Simulation summary

Task: estimate the r2SCAN+D3(BJ) result for Zr_V in 1T-vanadium diselenide (1/9 substitution) (remark: not the ground state; doubtful).
Answer: density of states within about 0.4 eV of the Fermi level 0.626 states/eV per atom

Task: estimate the GGA-PBEsol result for Sr2AuAl7 (space group No. 99).
Answer: density of states within about 0.4 eV of the Fermi level 0.306 states/eV per atom

Q: What does r2SCAN meta-GGA give for Eu_Ba in BaAuZn2Ga (space group No. 107) (1/5 substitution)?
A: The density of states within about 0.4 eV of the Fermi level is 0.638 states/eV per atom, the spin polarisation near the Fermi level is 29.96 %, the net spin moment of the cell is 7.401 μB and the largest spin moment on one atom is 6.908 μB.

Task: estimate the HISS result for Si substituting for Ga in Hf3Co3Ga (space group Cmcm) (1 in 6).
Answer: density of states within about 0.4 eV of the Fermi level 0.494 states/eV per atom

Task: estimate the SG4 result for PdTe2 (palladium ditelluride) (space group No. 62).
Answer: density of states within about 0.4 eV of the Fermi level 0.459 states/eV per atom

Q: What does GGA-PBEsol give for V_Nb^0 (16-fold site) in NbCo (space group No. 194) (cell size N_atoms = 36)?
A: The density of states within about 0.4 eV of the Fermi level is 1.205 states/eV per atom.

Task: estimate the HISS result for LaNi3GaB (space group No. 162).
Answer: density of states within about 0.4 eV of the Fermi level 0.448 states/eV per atom

Q: What does GGA-PBEsol give for Mn_Ni in Ni2B (dinickel boride) (space group No. 140) (1/16 substitution)?
A: The density of states within about 0.4 eV of the Fermi level is 0.662 states/eV per atom, the spin polarisation near the Fermi level is -3.59 %, the net spin moment of the cell is 2.917 μB and the largest spin moment on one atom is 2.154 μB.